Computed values

In experiments on LuOCl (phase not stated), the formation enthalpy is -990 kJ/mol (298 K). SevenNet-0 (machine-learned potential) gives tetragonal LuOCl (lutetium oxychloride) (No. 129) a formation energy from the elements of -3.13 eV per atom.